{"compound": "cubic Lu₂NiRu", "space_group": "Fm-3m", "method": "DFT (PBEsol)", "ρ [g cm⁻³]": 12.13, "total density of states (TDOS) at EF [per eV per atom]": 0.49}